Relaxed structures from a DFT study of Zn on Al's site near the interface of amorphous Al2O3 on amorphous In3GaZn2O8

They can include metastable forms and reference structures, such as a clean host or a free molecule. Learned potentials proposed many of the starting structures, and made any amorphous part.

A periodic cell (Al103Ga20In60O316Zn41, charge -1), relaxed in HSE06:
540
Lattice="11 11 0 -11 11 0 0 0 26.1985" pbc="T T T"
O -3.456 9.451 0.249
O 0.334 10.052 0.202
O 0.34 21.076 0.23
O 7.529 9.449 0.253
In -2.699 14.511 0.31
In -2.746 3.508 0.401
O -5.457 7.166 0.632
O 5.563 7.168 0.632
In 2.589 3.744 0.663
In 2.583 14.745 0.661
Zn -4.066 11.204 0.836
Zn 6.895 11.2 0.796
Zn -7.408 11.329 0.775
Zn 3.587 11.335 0.767
O -1.745 5.158 1.027
O -1.751 16.155 1.044
Ga -5.242 16.276 1.039
Ga -5.252 5.283 1.056
In 3.488 7.454 1.099
O 1.325 7.703 1.141
In -1.603 9.084 1.074
O -5.015 14.174 1.134
O 5.992 14.182 1.145
In 3.468 18.454 1.1
In -1.633 20.097 1.11
O 1.318 18.713 1.153
O 3.882 5.213 1.416
In 0.113 6.003 1.415
O 3.876 16.211 1.423
In 0.092 17.02 1.416
Zn 0.069 2.408 1.622
Zn 0.053 13.409 1.592
O -1.802 2.254 1.721
O 3.275 9.668 1.747
O -1.822 13.256 1.687
O -7.725 9.664 1.756
Zn 1.338 9.704 1.948
O -7.697 13.021 1.925
O 3.306 13.025 1.92
Zn -9.664 9.706 1.963
O 1.062 3.97 2.275
O 1.061 14.94 2.287
O -1.525 7.482 2.4
O 5.856 11.117 2.444
O -1.558 18.483 2.426
O -5.141 11.113 2.452
O -2.14 10.492 2.571
O 8.859 10.501 2.602
O -10.128 11.792 2.589
O 0.867 11.785 2.565
Zn -2.517 5.717 2.726
Zn -2.541 16.702 2.726
O -4.455 5.655 2.759
In -5.633 13.12 2.774
In 5.36 13.118 2.781
O -4.482 16.644 2.769
O -7.084 7.254 3.155
O 3.929 7.262 3.154
Zn 4.157 5.166 3.42
Zn 4.124 16.166 3.425
Ga -0.669 11.083 3.494
Ga 10.338 11.082 3.514
Ga -8.641 12.529 3.488
Ga 2.344 12.534 3.474
Zn -2.127 13.705 3.516
Zn -2.117 2.7 3.551
O 0.585 6.495 3.611
In -6.734 9.429 3.588
O 0.254 9.434 3.633
In 4.271 9.444 3.577
O 0.567 17.487 3.608
O 0.251 20.431 3.643
O -1.545 4.485 4.029
O -3.833 12.95 3.954
O 7.166 12.955 3.956
O -1.563 15.481 4.032
Ga -0.785 7.725 4.109
Ga -0.802 18.716 4.123
O -4.858 8.919 4.203
O 6.141 8.927 4.208
In -3.737 10.69 4.165
In 7.264 10.695 4.169
O -6.263 14.489 4.184
O 4.741 14.503 4.185
In 0.666 4.43 4.313
Zn 2.334 7.09 4.296
O -7.479 11.328 4.302
O 3.522 11.34 4.29
In 0.646 15.417 4.31
Zn 2.312 18.088 4.292
O -0.96 1.468 4.63
In -4.558 6.892 4.583
In 6.436 6.899 4.59
O -0.969 12.472 4.604
O 2.688 5.257 4.833
O 2.666 16.256 4.834
O 1.779 2.573 4.892
O 1.775 13.566 4.891
O -2.448 7.133 4.994
O -2.462 18.13 5.021
O -8.062 8.683 5.231
O 2.948 8.693 5.23
Zn 1.191 9.482 5.384
Zn 1.183 20.476 5.394
O -2.176 10.167 5.596
O 8.816 10.163 5.617
In -4.686 13.878 5.618
In 6.315 13.881 5.621
O -4.129 4.991 5.685
O -4.145 15.989 5.688
O -0.156 8.094 5.89
O -0.163 19.087 5.896
O -4.65 11.487 5.996
Zn 4.327 11.507 6.045
O 6.347 11.492 5.999
In -2.026 4.968 6.061
Zn -6.67 11.502 6.051
In -2.039 15.971 6.063
In 3.121 3.877 6.228
In 3.115 14.878 6.223
O 0.124 4.856 6.285
O -5.834 6.926 6.258
O 5.172 6.939 6.274
O 0.112 15.85 6.284
Zn 1.164 1.588 6.531
In -1.842 12.045 6.481
In 9.16 12.038 6.5
Zn 1.169 12.585 6.531
O -6.479 13.386 6.616
O 4.519 13.391 6.612
O -2.884 2.94 6.755
In -2.113 8.398 6.83
O -2.887 13.94 6.754
O -9.844 10.652 6.875
O 1.164 10.652 6.87
In -2.119 19.396 6.852
Zn 0.38 6.574 7.066
In -7.109 8.24 7.116
In 3.895 8.256 7.122
Zn 0.373 17.565 7.069
Zn -5.138 5.467 7.311
Zn -5.142 16.467 7.318
O -0.401 2.047 7.491
O -0.399 13.033 7.49
O -1.647 6.406 7.637
O -6.677 10.269 7.595
O 4.319 10.287 7.6
O -1.652 17.401 7.647
O 2.128 2.817 7.758
O 2.126 13.821 7.756
O 1.788 7.761 7.862
O 1.787 18.751 7.862
O -3.82 8.729 7.955
O 7.177 8.738 7.986
In -4.553 10.748 7.999
In 6.445 10.754 8.004
O 4.168 4.706 8.082
O 4.169 15.711 8.075
Ga 0.931 9.465 8.222
Ga 0.933 20.458 8.225
O -2.634 11.548 8.396
O 8.366 11.552 8.412
In -6.994 13.521 8.705
In 4.006 13.532 8.701
O -0.817 9.133 8.784
O -0.815 20.122 8.781
O -4.177 4.822 8.918
O -5.043 12.704 8.932
O 5.959 12.715 8.925
In -3.223 13.767 8.852
In 7.78 13.774 8.853
O -4.182 15.809 8.923
In 0.367 2.998 9.117
In 0.363 13.999 9.112
O -6.618 8.003 9.207
O 4.372 8.029 9.22
Zn -2.361 5.588 9.251
Zn -2.372 16.584 9.257
O -1.566 3.833 9.716
O -1.569 14.829 9.711
Zn 2.261 7.513 9.813
In -4.445 8.129 9.849
O -9.165 9.626 9.834
O 1.827 9.641 9.832
In -7.027 10.073 9.848
Zn 2.251 18.505 9.816
In 6.549 8.151 9.888
In 3.962 10.092 9.853
In 4.8 5.208 10.047
O -7.704 12.026 9.961
O 3.288 12.05 9.974
In 4.796 16.219 10.04
O -4.916 10.153 10.159
O 6.072 10.182 10.173
In -1.737 11.092 10.192
In 9.267 11.097 10.206
O -0.1 1.286 10.322
Ga -0.866 8.063 10.341
O -0.113 12.293 10.328
Ga -0.868 19.055 10.341
O 1.791 3.778 10.392
O -2.509 7.196 10.402
O 1.792 14.771 10.391
O -2.514 18.195 10.405
O 0.507 6.921 10.627
O 0.502 17.909 10.63
Zn -9.446 11.431 10.659
Zn 1.54 11.438 10.665
O -6.413 14.258 10.712
O 4.594 14.268 10.703
Zn -5.056 12.645 10.931
Zn 5.945 12.646 10.922
O -3.038 12.677 10.885
O 7.965 12.686 10.892
O 3.187 6.321 11.043
O 3.188 17.323 11.049
O -5.013 6.516 11.129
O 5.981 6.511 11.133
O -1.179 9.522 11.517
O -1.17 20.52 11.514
Ga -8.044 13.837 11.578
Ga 2.966 13.823 11.569
In 1.388 5.348 11.847
In -1.809 2.984 11.897
In -1.807 13.974 11.89
In 1.394 16.334 11.851
O -7.283 9.532 12.01
O 3.703 9.543 12.01
Zn -3.163 6.432 12.157
Zn -3.158 17.414 12.155
In -6.533 7.481 12.291
In 4.454 7.486 12.29
O -8.9 12.36 12.298
O 2.091 12.359 12.303
O -0.168 3.998 12.427
O -0.175 15.002 12.429
O -3.064 4.567 12.613
O -3.075 15.548 12.596
O -4.796 8.546 12.737
O 6.197 8.557 12.697
O -5.653 12.219 12.696
O 5.329 12.237 12.684
O 2.883 4.16 12.848
Zn -5.497 10.334 12.818
Zn 5.498 10.346 12.796
O 2.895 15.146 12.842
O -0.975 1.42 13.3
Ga -1.103 8.993 13.308
O -0.987 12.417 13.306
Ga -1.095 19.981 13.305
O -2.327 7.608 13.506
O -2.333 18.614 13.487
Ga 0.844 1.459 13.598
Ga 0.833 12.47 13.599
O 0.597 8.409 13.74
In -8.545 9.445 13.657
In 2.441 9.458 13.655
O 0.612 19.396 13.732
O 0.844 5.703 13.983
O 3.374 7.531 13.997
O 0.866 16.691 13.989
O 3.399 18.528 14.007
Al -0.051 4.232 14.152
Ga -5.101 13.048 14.214
Ga 5.903 13.046 14.203
O -5.332 14.887 14.239
O 5.676 14.891 14.248
Al -0.07 15.244 14.155
Al -3.489 4.226 14.29
Al -3.486 15.231 14.286
Zn 3.842 4.483 14.386
O -3.295 13.428 14.445
O 7.712 13.425 14.437
Zn 3.835 15.463 14.393
In -3.889 8.523 14.609
In 7.083 8.507 14.586
O -9.638 10.972 14.555
O 1.339 10.982 14.559
O 0.942 2.903 14.732
O -4.651 10.47 14.697
O 6.364 10.483 14.654
O 0.915 13.909 14.739
O -1.596 9.959 14.829
O 9.437 9.96 14.819
Al 0.728 7.108 14.945
Al 0.735 18.099 14.945
O -1.563 4.502 15.029
O -1.585 15.53 15.011
In -1.865 12.112 15.223
In 9.139 12.091 15.207
O -3.745 16.724 15.321
O -3.725 5.708 15.365
O -7.949 9.379 15.721
O 3.021 9.382 15.712
O -0.806 18.268 15.841
O 4.03 5.775 15.905
O -0.817 7.273 15.857
Al -7.372 7.632 15.856
Al 3.623 7.641 15.852
O 5.581 7.7 15.915
O -5.755 12.585 15.934
O 5.251 12.587 15.922
O 4.05 16.779 15.914
Al -2.032 5.97 15.953
O -5.385 7.69 15.955
Al -2.064 16.997 15.954
O 1.899 6.876 16.206
O 1.913 17.877 16.207
O 3.006 3.533 16.292
Al -1.251 8.982 16.306
Al -9.184 10.532 16.264
Al 1.807 10.546 16.264
Al -4.852 11.084 16.312
Al 6.141 11.068 16.281
O 3.017 14.538 16.26
Al -1.248 19.969 16.29
Al -5.236 5.865 16.404
Al 5.753 5.865 16.391
Al 1.225 2.657 16.496
Al 1.192 13.665 16.5
O -2.938 8.506 16.629
O 8.062 8.466 16.57
O -0.617 2.081 16.669
Al 2.374 5.202 16.706
O -0.642 13.113 16.692
Al 2.374 16.196 16.705
O 7.821 11.42 16.779
O -3.18 11.454 16.806
O 0.266 9.748 16.93
O -8.966 12.15 16.881
O 2.028 12.167 16.877
Al 4.543 13.884 16.947
O 0.279 20.726 16.928
O 0.641 4.323 17.038
Al -6.449 13.894 16.964
O 0.667 15.334 17.052
O -5.267 15.196 17.235
O 5.741 15.192 17.224
O 5.44 9.868 17.338
Al -1.215 3.593 17.395
O -5.508 9.864 17.408
Al -1.268 14.612 17.442
O -2.107 5.176 17.533
Al -4.475 8.289 17.498
Al 6.537 8.254 17.492
O -2.106 16.213 17.534
O 8.05 13.905 17.821
O -2.987 13.96 17.848
O -7.148 7.761 17.869
O 3.811 7.773 17.86
O -4.418 17.427 17.903
O -4.38 6.423 17.967
Al -3.73 4.471 18.111
O -8.413 10.272 18.206
O 2.571 10.287 18.212
Al -3.753 15.597 18.178
Al -6.924 9.416 18.346
Al 4.075 9.424 18.334
Al 7.912 12.249 18.333
Al -3.101 12.304 18.356
O -6.809 13.039 18.444
O 4.186 13.073 18.449
O 2.528 5.324 18.457
O 2.57 16.307 18.453
Al 0.81 9.646 18.665
Al -8.471 12.144 18.706
Al 2.54 12.16 18.699
Al 0.825 20.629 18.665
O 1.424 2.592 18.813
O 1.419 13.582 18.824
Al 2.673 6.989 18.95
Al 2.71 17.966 18.956
Al 1.093 4.39 19.092
O 1.287 8.025 19.14
O 6.841 8.791 19.146
Al 1.119 15.38 19.09
O -0.805 3.509 19.188
O -4.539 11.645 19.178
O 6.448 11.695 19.158
O -0.801 14.519 19.211
O 1.342 19.019 19.15
O -4.201 8.561 19.253
O -0.876 9.119 19.268
O 9.331 11.891 19.342
O -0.834 20.102 19.288
O 0.021 5.775 19.446
O -1.693 11.929 19.376
Al -0.118 1.866 19.535
O 0.086 16.748 19.5
O -10.204 11.225 19.552
O 0.747 11.217 19.575
Al -0.124 12.881 19.558
Al -3.802 6.829 19.693
O -3.511 4.772 19.867
Al -0.355 7.465 19.905
O -3.459 15.659 19.948
Zn -3.738 18.075 19.928
Al -0.29 18.444 19.943
Al -1.579 5.063 19.954
O -2.092 6.834 20.038
Al -5.949 12.577 19.953
Al 5.055 12.608 19.964
Al -1.565 16.064 20.043
O -6.481 9.399 20.141
O 4.497 9.401 20.135
O -1.943 17.809 20.198
Al -4.633 10.03 20.284
Al 6.358 10.091 20.261
Al -1.53 10.392 20.255
Al 9.454 10.361 20.252
O -7.648 11.905 20.395
O 3.333 11.924 20.387
O 3.333 6.843 20.57
O 3.431 17.802 20.555
O 1.808 4.34 20.911
O -5.077 6.42 20.882
O 1.872 15.317 20.91
O 5.796 6.377 20.972
O -5.155 13.879 20.966
O 5.898 13.881 20.979
O -3.04 10.228 21.066
O 7.947 10.301 21.076
O 0.433 1.914 21.274
Al -6.189 7.799 21.29
Al 4.783 7.797 21.294
O 0.435 12.918 21.296
Al -4.823 15.682 21.281
Al 6.124 15.671 21.337
Al -10.064 11.201 21.449
O -5.436 11.401 21.403
O 5.538 11.423 21.378
Al -7.215 10.516 21.481
Al 3.777 10.53 21.461
Al 0.932 11.2 21.464
O -1.181 4.654 21.631
O 0.143 7.443 21.616
O 2.07 9.849 21.559
O -8.92 9.86 21.572
O 0.232 18.458 21.639
Al 2.927 5.519 21.66
O -0.61 10.415 21.74
O 10.397 10.42 21.725
O -1.146 15.599 21.716
Al 2.946 16.519 21.659
O 6.151 8.829 21.929
O -4.853 8.812 21.96
Al 1.359 3.11 22.089
Al 1.378 14.115 22.093
O 4.36 15.596 22.235
O 4.295 4.577 22.268
Al 6.491 12.714 22.306
Al -4.569 12.759 22.264
Al 1.699 8.15 22.382
Al 1.711 19.178 22.421
Al 0.096 5.765 22.516
O -7.377 8.292 22.592
O 3.602 8.265 22.607
Al -3.447 9.543 22.633
Al 7.528 9.612 22.636
Al 0.142 16.785 22.564
O -2.883 13.208 22.721
O 8.149 13.317 22.703
O -3.829 4.874 22.844
O 1.854 6.309 22.825
O -3.823 15.808 22.841
O 1.928 17.325 22.841
Al -2.185 4.122 22.992
O -8.272 13.399 23.019
O 2.759 13.397 23.004
Al -2.229 14.967 22.954
O 0.61 4.044 23.336
O -7.033 10.921 23.296
O 3.958 10.919 23.287
O -2.03 8.864 23.441
Al -0.556 9.965 23.422
O -10.023 11.419 23.44
O 0.981 11.409 23.447
O 0.71 15.075 23.357
Al -0.569 21.025 23.424
Al -6.897 14.391 23.534
Al 4.12 14.402 23.524
O -2.053 19.943 23.463
O -3.963 10.997 23.631
O 6.995 11.105 23.559
O -5.45 13.359 23.7
O 5.569 13.398 23.697
O -1.212 5.878 23.761
O -1.044 17.011 23.83
O 0.736 8.79 23.859
Al -8.384 11.841 23.874
Al 2.621 11.849 23.878
O 0.719 19.831 23.882
O -6.025 6.429 24.12
O 5 6.437 24.155
Al -6.903 7.886 24.223
Al 4.119 7.893 24.224
Al -2.638 12.241 24.224
Al -4.454 16.747 24.227
Al -4.479 5.758 24.25
Al 5.386 10.799 24.334
Al 8.52 12.514 24.263
Al -1.783 7.366 24.416
Al -5.622 10.774 24.357
Al -1.757 18.435 24.419
O -1.672 3.361 24.616
O -1.213 11.256 24.561
O 9.806 11.332 24.572
O -1.661 14.476 24.592
O -3.479 7.118 24.842
O -5.667 9.079 24.831
O 5.36 9.097 24.806
O -3.454 18.112 24.819
Al 0.066 3.821 24.971
Al 0.062 14.881 24.952
Al 0.491 11.599 25.341
O -7.01 14.358 25.317
O 3.993 14.379 25.309
Al 0.509 0.589 25.364
O 2.799 8.044 25.363
O 2.777 19.043 25.36
O -8.669 11.592 25.549
O -4.41 4.624 25.603
Al 0.996 8.397 25.622
O 2.316 11.617 25.555
O -3.559 12.755 25.645
Al -5.336 13.553 25.606
Al 5.668 13.57 25.595
O -4.403 15.614 25.592
Al 0.974 19.423 25.64
O 7.438 12.785 25.655
O -0.767 7.766 25.789
Al -4.493 8.201 25.825
Al 6.519 8.188 25.799
O -5.826 11.731 25.841
O 5.166 11.748 25.826
O 0.399 13.32 25.83
O -0.791 18.828 25.837
O 0.443 2.307 25.864
O 1.016 4.915 25.979
O 1.022 15.926 26.009
